r2SCAN gives Sc2In3Al2N7 in R3m (+1.5% uniaxial strain along [0001], other dimensions held) an average electron effective mass of 0.56 m_e. optB88-vdW predicts that Ga2AlBN4 in P3m1 (remark: doubtful) has an average electron effective mass of 0.30 m_e.